First-principles data

HSE06 ΔSCF on r²SCAN+rVV10 geometries gives a C atom (in C2H5OSi; bonded to 3 H and C) of the adsorbed product of the step O-H* + (O)2Si(OEt)2* → (O)3Si(OEt)* + EtOH (earlier: Si(OEt)4 binds at O-H and loses OEt as EtOH, then the grafted group loses OEt as EtOH to another O-H) on amorphous SiO2 with 4.1 OH per nm² (coverage 0.69 per nm²) (remark: its lab check passed, but had no case like this; one small patch, and a learned potential made the glass; the surface is metastable, as it has a lower form; the product may have lower forms) a C 1s BE (vs. E_vac of the adsorbate-free surface, one-point calibration to experiment) of 290.34 eV.
HSE06 ΔSCF on r²SCAN+rVV10 geometries predicts that a C atom (in C2H6N; bonded to 3 H and N; C-N 1.43 Å) of reacted ZrCp(NMe2)3 (split into C9H17N2Zr (on Al and N) and C2H6N (on Al)) on pristine AlN(10-10) (coverage 0.59 per nm²) (remark: its lab check passed, but had no case like this; other products may be lower) has a C 1s BE (vs. E_vac of the adsorbate-free surface, one-point calibration to experiment) of 290.59 eV.
r²SCAN ΔSCF on r²SCAN+rVV10 geometries gives a C atom (bonded to 3 H and N; one of 4 alike) of intact adsorbed W(NtBu)2(NMe2)2 on clean NiSi(010) slab (Miller indices referred to the Pnma cell with b shortest) (coverage 0.44 per nm²) (remark: its lab check passed, but had no case like this; the thin slab distorts; the surface is metastable, as it has a lower form; partly dissociated, with a bond stretched by over 18%) a C 1s binding energy (referenced to the Fermi level, calibrated to one measured line) of 285.51 eV.
HSE06 ΔSCF on r²SCAN+rVV10 geometries gives a C atom (in C2CoO2; bonded to O and Co; one of 2 alike) of the adsorbed product of the step O-H* + CoCp(CO)2 → O-Co(CO)2* + CpH on hydroxyl-terminated α-Al2O3(0001) at a bridging OH coverage of 15.3 nm⁻² (coverage 0.73 per nm²) (remark: its lab check passed, but had no case like this; the product may have lower forms; less sure, as electrons probably drifted into a level that the hole pulls down) a C 1s BE (vs. E_vac of the adsorbate-free surface, one-point calibration to experiment) of 292.01 eV.
PBEsol ΔSCF on r²SCAN+rVV10 geometries predicts that a C atom (bonded to H and 2 C, and to 2 W of the surface; one of 3 alike) of intact adsorbed (benzene)(1,3-cyclohexadiene)ruthenium on adsorbate-free W(110) (coverage 0.88 per nm²) (remark: its lab check passed, but had no case like this; partly dissociated, with a bond stretched by over 18%) has a C 1s binding energy (referenced to the Fermi level, calibrated to one measured line) of 284.46 eV.
r²SCAN ΔSCF on r²SCAN+rVV10 geometries predicts that a C atom (in C6H18N3Sn; bonded to 3 H and N; one of 6 alike) of the adsorbed product of the step Si-H* + Sn(NMe2)4 → Si-Sn(NMe2)3* + HNMe2 on Si0.5Ge0.5(100)-2×1 with 1 ML of H (one on every dimer atom) (coverage 0.82 per nm²) (remark: its lab check passed, but had no case like this; one random arrangement of the alloy; the product may have lower forms) has a C 1s BE (vs. E_vac of the adsorbate-free surface, one-point calibration to experiment) of 289.83 eV.
RPBE ΔSCF on r²SCAN+rVV10 geometries gives a C atom (bonded to O and 2 C, and to Pd of the surface; C-O 1.32 Å, C-C 1.46 to 1.51 Å, C-surface Pd 2.19 Å) of intact adsorbed acetylacetone (enol) on bare Pd(111) (coverage 0.95 per nm²) (remark: its lab check passed, but had no case like this) a C 1s binding energy (referenced to the Fermi level, calibrated to one measured line) of 285.46 eV.
HSE06 ΔSCF on r²SCAN+rVV10 geometries predicts that a C atom (in C6H18N3Sn; bonded to 3 H and N; one of 6 alike) of the adsorbed product of the step O-H* + Sn(NMe2)4 → O-Sn(NMe2)3* + HNMe2 on Ge(100)-(2×1), with one OH and one H on each dimer, and every OH on the same side of the row (coverage 0.78 per nm²) (remark: its lab check passed, but had no case like this; the product may have lower forms) has a C 1s BE (vs. E_vac of the adsorbate-free surface, one-point calibration to experiment) of 290.33 eV.
r²SCAN ΔSCF on r²SCAN+rVV10 geometries predicts that a C atom (bonded to N and 2 C; one of 2 alike) of intact adsorbed benzotriazole on bare (-111) surface of monoclinic HfO2 (coverage 0.76 per nm²) (remark: its lab check passed, but had no case like this; at best metastable, as a reacted form is lower) has a C 1s BE (vs. E_vac of the adsorbate-free surface, one-point calibration to experiment) of 291.96 eV.
PBEsol ΔSCF on r²SCAN+rVV10 geometries predicts that a C atom (bonded to 3 H and N; C-N 1.48 Å; one of 4 alike) of intact adsorbed ZrCp(NMe2)3 on bare (0001)-oriented β-Si3N4 surface (coverage 0.67 per nm²) (remark: its lab check passed, but had no case like this; the surface is metastable, as it has a lower form; partly dissociated, with a bond stretched by over 18%) has a C 1s BE (vs. E_vac of the adsorbate-free surface, one-point calibration to experiment) of 290.63 eV.
RPBE ΔSCF on r²SCAN+rVV10 geometries predicts that a C atom (in C4H12NSi; bonded to 3 H and N; C-N 1.46 Å) of reacted SiMe2(NMe2)2 (split into C4H12NSi (on Ta) and C2H6N (on Ta)) on bare θ-TaN(0001), ending in Ta (coverage 1.12 per nm²) (remark: its lab check passed, but had no case like this; the surface is metastable, as it has a lower form; other products may be lower) has a C 1s binding energy (referenced to the Fermi level, calibrated to one measured line) of 285.68 eV.
PBEsol ΔSCF on r²SCAN+rVV10 geometries gives a C atom (in CH3In; bonded to 3 H and In) of reacted InMe3 (split into CH3In (on Cu) and 2 × CH3 (on Cu)) on adsorbate-free Cu(100) (coverage 0.99 per nm²) (remark: its lab check passed, but had no case like this; other products may be lower; a charge-transfer final state, so the main line may lie higher) a C 1s binding energy (referenced to the Fermi level, calibrated to one measured line) of 283.95 eV.
HSE06 ΔSCF on r²SCAN+rVV10 geometries predicts that a C atom (bonded to 3 H and Si; one of 2 alike) of intact adsorbed SiMe2(NMe2)2 on fluorinated wurtzite-phase ZnO(10-10) carrying 11.9 F/nm² (coverage 0.75 per nm²) (remark: its lab check passed, but had no case like this; the surface is metastable, as it has a lower form; a bond of the surface opens) has a C 1s BE (vs. E_vac of the adsorbate-free surface, one-point calibration to experiment) of 291.09 eV.
PBEsol ΔSCF on r²SCAN+rVV10 geometries predicts that a C atom (in C5HF6O2; bonded to O and 2 C; one of 2 alike) of reacted hexafluoroacetylacetone (enol) (split into C5HF6O2 (on Cu) and H (on O)) on pristine Cu2O(111) (coverage 0.81 per nm²) (remark: its lab check passed, but had no case like this; another termination may be more stable; the surface is metastable, as it has a lower form; includes a rearrangement of the slab; other products may be lower; less sure, as electrons probably drifted into a level that the hole pulls down) has a C 1s BE (vs. E_vac of the adsorbate-free surface, one-point calibration to experiment) of 291.34 eV.
PBEsol ΔSCF on r²SCAN+rVV10 geometries predicts that a C atom (in C5MoO5; bonded to O and Mo, and to 2 Co of the surface) of the adsorbed product of the step Mo(CO)6 → Mo(CO)5* + CO* on adsorbate-free Co(0001) (coverage 1.19 per nm²) (remark: its lab check passed, but had no case like this; the product may have lower forms) has a C 1s binding energy (referenced to the Fermi level, calibrated to one measured line) of 285.63 eV.
PBEsol ΔSCF on r²SCAN+rVV10 geometries gives a C atom (in C5H7O2; bonded to O and 2 C; one of 2 alike) of reacted acetylacetone (enol) (split into C5H7O2 (on Y) and H (on O)) on Y2O3(111) (bixbyite, clean surface) (coverage 0.52 per nm²) (remark: its lab check passed, but had no case like this; other products may be lower; less sure, as electrons probably drifted into a level that the hole pulls down) a C 1s BE (vs. E_vac of the adsorbate-free surface, one-point calibration to experiment) of 291.91 eV.